[transition-state theory on RPBE//r2SCAN+rVV10] Si(100)-(2×1):Cl with one Cl on each dimer atom, etch step (*Si)2SiCl2 + Cl(g) → (*Si)SiCl3 + *Si• (Cl• breaking the Si-Si back bond; once the site has reacted with 1 Cl2), surface area of 1.18 nm² per cell (remark: r2SCAN+rVV10 missed its lab check on barriers; includes the strain of a crowded layer; semilocal DFT tends to lower or remove radicals' barriers; the path was followed in a higher electronic state; the saddle may be that of another motion): log10 k_ads→TS (s⁻¹) at 25 °C, adsorbed state as reactant = 4.5, log10 k_ads→TS (s⁻¹) at 250 °C, adsorbed state as reactant = 7.8, log10 k_ads→TS (s⁻¹) at 600 °C, adsorbed state as reactant = 9.6